DFT results

Compound & Symmetry & System & Theory & Electron affinity [eV] & experiment \\
\hline
ordered Mg0.4Hg0.2Zn0.4Se & #119 & (1110)-oriented surface, Mg2HgZn2Se5-terminated, with Mg2HgZn2Se5 beneath, from the bulk band edges & HSE06 & 4.18 & - \\
monoclinic Gd2O3 & C2/m & (100) surface, ending in O over Gd, from the bulk band edges & r2SCAN & 1.34 & Gd2O3 (Ia-3): electron affinity = 2.5 eV \\